First-principles data

crystal; system; theory; remark; adsorption energy for molecular (undissociated) adsorption, negative if favorable [eV]
Ru(0001)-(2×2)-O (0.25 ML, hcp sites); methoxo(methyl)bis(methylcyclopentadienyl)hafnium adsorbed, 1.01 nm² supercell; RPBE//r²SCAN+rVV10; "not checked against measurements; crowded by its periodic images"; 1.84